DFT results

Tl23Cd(P2O7)6 in R3 by HSE06 → calculated electronic band gap Eg with SOC included 1.65 eV
AgCu9Be5Si5Te20 in I-4 by HSE06 → calculated electronic band gap Eg with SOC included 1.14 eV
Cs10Ag5MnTa4Te20 in Fddd by HSE06 → calculated electronic band gap Eg with SOC included 0.56 eV
Zn16Sn7TeO32 in C2/m by r2SCANh → calculated electronic band gap Eg with SOC included 1.78 eV, theoretical density 6.44 g/cm^3, energy above the lowest-energy combination of other phases 49 meV per atom